HSE06 hybrid DFT predicts that Zn_Pt (site 1 of 4) in In₂Pt₉W (space group P4/mmm) (doped with 2.78% zinc) has an electronic DOS in a window of about ±0.4 eV centered on the Fermi energy of 0.322 states/eV per atom.

MS-PBEl gives In₄AuPd₃Ba₂ (space group C222) an electronic DOS in a window of about ±0.4 eV centered on the Fermi energy of 0.540 states/eV per atom.

r2SCAN meta-GGA gives Co₂Cr₂VNb₃ (space group I4mm) (remark: doubtful: a missing or small moment may come from starting with too little spin, or none) a D_calc of 8.322 g cm⁻³, an average nearest-neighbor distance of 2.581 Å, an a-axis length of 4.300 Å, a cell parameter along the c axis of 11.90 Å, an average nearest-neighbor distance around V (CN = 14) of 2.771 Å and an average nearest-neighbor distance around Nb (CN = 14) of 2.795 Å.

r2SCAN+rVV10 predicts that the (110) surface of Zr3Fe2Cu (space group P4/mmm) (8.8 Å film) has a work function of 4.08 eV.

DFT (PBEsol) predicts that Zr2FeNi9 (space group P4/mmm) has an electronic DOS in a window of about ±0.4 eV centered on the Fermi energy of 0.522 states/eV per atom, a spin polarisation in the vicinity of the Fermi level of -23.95 % and a maximum atom-resolved spin moment of 3.053 Bohr magnetons.

HSE06 hybrid DFT predicts that Mo₂WTa₃ (110) (space group P4/mmm) (9.0 Å thick film) has an electronic DOS in a window of about ±0.2 eV centered on the Fermi energy of 0.632 states/eV per atom.

r2SCAN meta-GGA predicts that neutral Hf_Pt (site 1 of 3) in Ga₃Pt₄HfCa₂ (space group P-4m2) (30-atom cell, μ_i = μ_i(pure element)) has an E_form of 1.82 eV.

r2SCAN meta-GGA gives neutral Ti_Ta (site 3 of 4) in NbTa₄Ti₃C₄ (space group P3m1) (supercell size: 48 atoms) an electronic DOS in a window of about ±0.4 eV centered on the Fermi energy of 0.612 states/eV per atom.